Task: estimate the r²SCAN result for Cu2GaO4Sc (space group P-3m1) (remark: doubtful).
Answer: hole mass (harmonic mean over directions) 2.304 m_e

Task: estimate the GGA-PBEsol result for Ag3FH2 (space group I4/mmm) (remark: doubtful).
Answer: hole mass (harmonic mean over directions) 0.509 m_e

Task: estimate the r²SCAN result for AsCdLi (space group P63mc) (remark: doubtful: the gap is so narrow that the bands may be inverted).
Answer: hole mass (harmonic mean over directions) 0.114 m_e

Q: What does GGA-PBEsol give for CdKLiTe2 (space group I-4m2)?
A: The hole mass (harmonic mean over directions) is 0.353 m_e, the shear modulus (Hill average) is 8.25 GPa, the Young's modulus (Hill average) is 21.92 GPa, the elastic constant C11 is 47.98 GPa and the elastic constant C12 is 6.81 GPa.

Q: What does DFT-LDA give for F2InTl (space group Imma) (remark: doubtful)?
A: The hole mass (harmonic mean over directions) is 0.962 m_e.

Task: estimate the LDA+U result for KLaPo2 (space group P63/mmc).
Answer: hole mass (harmonic mean over directions) 0.460 m_e

Q: What does r²SCAN give for MgPb2SnTe4 (space group P2/m)?
A: The hole mass (harmonic mean over directions) is 0.066 m_e.

Task: estimate the r²SCAN result for LaSc2LuO6 (space group P3m1).
Answer: hole mass (harmonic mean over directions) 1.487 m_e

Task: estimate the GGA-PBEsol result for As2Mg3NaPZn (space group Pmm2) (remark: doubtful).
Answer: hole mass (harmonic mean over directions) 0.325 m_e

Q: What does DFT-LDA give for AgMgZnGaS4 (space group I-4)?
A: The hole mass (harmonic mean over directions) is 0.538 m_e and the energy of mixing from AgZn2GaS4 and AgMg2GaS4 in the I-42m structure is -0.476 meV/atom.

Task: estimate the r²SCAN result for AgCd2GaSSe3 (space group Cm).
Answer: hole mass (harmonic mean over directions) 0.334 m_e, highest zone-centre vibration of the computed cell 322.4 cm⁻¹ and energy of mixing from AgCd2GaS4 and AgCd2GaSe4 in the I-42m structure 2.685 meV/atom

Task: estimate the DFT-LDA result for Ag2HfSe3 (space group Imm2) (remark: doubtful).
Answer: hole mass (harmonic mean over directions) 0.417 m_e